First-principles data

When an In atom (bonded to 6 O at 2.15 to 2.31 Å) in melt-quenched amorphous InGaZnO$_{4}$ (quench rate 3 K/ps) (sample 1, generated by quenching, no defect introduced) is calculated with r²SCAN with semicore states (remark: such values missed their lab check, which had only other elements; a learned potential made the glass; the sign means little, as η is near 1), the quadrupole coupling C_Q of ¹¹⁵In is -201 MHz.